Simulation summary

r²SCAN run on TlAlGeS₃ (space group P2₁/m), electron self-trapping (remark: no self-trapped carrier was found) finished: stabilisation energy of the self-trapped state = 0.00 eV
r²SCAN run on AuOF (space group R-3), electron self-trapping (remark: no self-trapped carrier was found) finished: stabilisation energy of the self-trapped state = 0.00 eV
r²SCAN run on ZnGa₄As₄S (space group R3m), electron self-trapping (remark: no self-trapped carrier was found) finished: stabilisation energy of the self-trapped state = 0.00 eV
r²SCAN run on delafossite AgScO₂, self-localized hole (remark: no self-trapped carrier was found) finished: stabilisation energy of the self-trapped state = 0.00 eV
r2SCAN+rVV10 run on Al4SbAs3 (space group P-43m), self-trapped hole (remark: no self-trapped carrier was found) finished: stabilisation energy of the self-trapped state = 0.00 eV
r²SCAN run on TiSn9O20 (space group C2/m), self-trapped electron finished: stabilisation energy of the self-trapped state = 0.07 eV, energy level below the conduction band minimum = 0.79 eV, lattice deformation energy = 0.72 eV
r²SCAN run on scheelite-type CaSeO₄, self-localized hole finished: stabilisation energy of the self-trapped state = 0.82 eV, trap level above the valence band edge = 2.22 eV, lattice deformation energy = 1.40 eV
r2SCAN+rVV10 run on In2Se2S (space group C2/m), self-trapped electron (remark: The perfect crystal gains by a distortion that a defect or a carrier set off in another calculation, so it is probably unstable at 0 K, and these numbers are for the undistorted form; no self-trapped carrier was found) finished: stabilisation energy of the self-trapped state = 0.00 eV
r²SCAN run on ZnAl₂Se₄ (space group I-4), electron self-trapping (remark: no self-trapped carrier was found) finished: stabilisation energy of the self-trapped state = 0.00 eV
r2SCAN+rVV10 run on K₂AgSbS₄ (space group Pnn2), electron self-trapping finished: stabilisation energy of the self-trapped state = 0.42 eV, energy level below the conduction band minimum = 1.17 eV, lattice deformation energy = 0.75 eV, hopping barrier = 0.28 eV
r2SCAN+rVV10 run on Sb₂F₇ (space group P2₁/m), self-localized hole finished: stabilisation energy of the self-trapped state = 1.21 eV, trap level above the valence band edge = 2.96 eV, lattice deformation energy = 1.75 eV, hopping barrier = 0.44 eV
r²SCAN run on α-quartz SiO₂ (space group P3₂21), electron self-trapping (remark: no self-trapped carrier was found) finished: stabilisation energy of the self-trapped state = 0.00 eV
r2SCAN+rVV10 run on YMgAlSe₄ (space group Imma), self-localized hole (remark: no self-trapped carrier was found) finished: stabilisation energy of the self-trapped state = 0.00 eV
r²SCAN run on Al5C3N (space group P63/mmc), self-trapped electron (remark: no self-trapped carrier was found) finished: stabilisation energy of the self-trapped state = 0.00 eV
r2SCAN+rVV10 run on C₂₄H₁₈Cu₂I₂N₄O₃ (space group C2), self-localized hole (remark: no self-trapped carrier was found) finished: stabilisation energy of the self-trapped state = 0.00 eV
r²SCAN run on Lu2Sn2O7 (space group Fd-3m), self-trapped electron (remark: no self-trapped carrier was found) finished: stabilisation energy of the self-trapped state = 0.00 eV
r2SCAN+rVV10 run on Ag₂InAlTe₄ (space group I-4), electron self-trapping (remark: no self-trapped carrier was found) finished: stabilisation energy of the self-trapped state = 0.00 eV
r²SCAN run on MgSiO₃ (space group Pbca), electron self-trapping finished: stabilisation energy of the self-trapped state = 0.42 eV, energy level below the conduction band minimum = 3.31 eV, lattice deformation energy = 2.89 eV
r2SCAN+rVV10 run on AgZnInSe3 (space group Cm), self-trapped hole (remark: no self-trapped carrier was found) finished: stabilisation energy of the self-trapped state = 0.00 eV
r2SCAN+rVV10 run on 1T-PtS2 (space group P-3m1), self-trapped electron (remark: no self-trapped carrier was found) finished: stabilisation energy of the self-trapped state = 0.00 eV
r²SCAN run on Be₂Ge₂As₃P (space group C2), electron self-trapping (remark: no self-trapped carrier was found) finished: stabilisation energy of the self-trapped state = 0.00 eV
r²SCAN run on β-Ca₃Al₂N₄, self-localized hole finished: stabilisation energy of the self-trapped state = 0.15 eV, trap level above the valence band edge = 0.74 eV, lattice deformation energy = 0.59 eV
r2SCAN+rVV10 run on PdSeO₃ (space group C2/m), self-localized hole (remark: no self-trapped carrier was found) finished: stabilisation energy of the self-trapped state = 0.00 eV
r²SCAN run on Zn₃WN₄ (space group Pmn2₁), electron self-trapping finished: stabilisation energy of the self-trapped state = 0.06 eV, energy level below the conduction band minimum = 0.42 eV, lattice deformation energy = 0.36 eV